Simulation summary

With HSE06 ΔSCF on r2SCAN+rVV10 geometries, we obtain for a surface Mg atom (bonded to 5 O, and to O of the adsorbate; 0.1 Å above the adsorbate-free surface's top heavy atom) beside intact adsorbed MeOH on bare MgO(100) (coverage 0.71 per nm²) (remark: its calibration, in a metal, may not carry over) a core-level Mg 2p3/2 binding energy (from the vacuum level of the adsorbate-free surface, calibrated to one measured line) of 53.78 eV.